[r²SCAN] ZrSn3S7Se [No. 160]: ρ = 4.284 g/cm^3, mean NN distance = 2.593 Å, unit-cell parameter a = 7.458 Å, lattice parameter c = 18.12 Å, average Zr-site bond length (6 nearest neighbors) = 2.594 Å
[LDA] PtCu [C2/m] (remark: doubtful: it includes the strain energy of another functional's geometry): enthalpy of formation = -0.1 eV/atom